Calculated properties

| Crystal | Symmetry | Theory | Remark | Result |
|---|---|---|---|---|
| K2LiGaSb2 | Ibam | HSE06 | - | calculated minimum direct band gap 0.96 eV; calculated energy gap including spin-orbit interaction 0.77 eV; calculated minimum direct band gap with spin-orbit coupling 0.79 eV |
| KAg3HfS4 | P-43m | HSE06 | - | calculated minimum direct band gap 3.13 eV; calculated energy gap including spin-orbit interaction 2.38 eV; calculated minimum direct band gap with spin-orbit coupling 3.06 eV |
| BaPd4O8 | R-3m | HSE06 | - | calculated minimum direct band gap 1.38 eV |
| CaBi2PtO6 | R3 | HSE06 | - | calculated minimum direct band gap 2.82 eV; calculated energy gap including spin-orbit interaction 2.49 eV; calculated minimum direct band gap with spin-orbit coupling 2.55 eV |
| LiSrSbS3 | P2_1/c | HSE06 | - | calculated minimum direct band gap 2.51 eV; calculated energy gap including spin-orbit interaction 2.45 eV; calculated minimum direct band gap with spin-orbit coupling 2.48 eV |
| WMoSeS3 | P-6m2 | HSE06 | - | calculated minimum direct band gap 1.25 eV; calculated energy gap including spin-orbit interaction 1.10 eV; calculated minimum direct band gap with spin-orbit coupling 1.12 eV |
| Co3Mn(PO4)4 | Pm | HSE06 | - | calculated minimum direct band gap 2.34 eV |
| KBiHgS3 | P2_1/m | r2SCAN+rVV10 | - | calculated minimum direct band gap 2.03 eV; calculated energy gap including spin-orbit interaction 1.40 eV |
| Rb3NdAc2S6 | C2/m | HSE06 | 4f levels left out | calculated minimum direct band gap 3.68 eV |
| Ag3SbTe4 | Pmn2_1 | HSE06 | - | calculated minimum direct band gap 0.22 eV; calculated energy gap including spin-orbit interaction 0.00 eV |
| CsUMoO6 | Imma | r2SCAN+U | - | calculated minimum direct band gap 0.16 eV; calculated energy gap including spin-orbit interaction 0.15 eV |
| BaZnAm2S5 | I4/mcm | HSE06 | - | calculated minimum direct band gap 1.26 eV |